First-principles data

PBE+D3(BJ) run on ordered MoS1.5Se0.5 in No. 12 finished: calculated direct band gap = 1.400 eV